{"compound": "LuScTaNbO₈", "space_group": "P2", "system": "(010) in-plane biaxial strain of +3%", "method": "LAK", "computed band gap [eV]": 4.04}
{"compound": "W₄S₅Se₃", "space_group": "Pm", "system": "ordered Pm structure with 54% unlike-atom pairs", "method": "PET-OMAD-S+D3(BJ) (machine-learned potential)", "formation energy [eV per atom]": -0.85}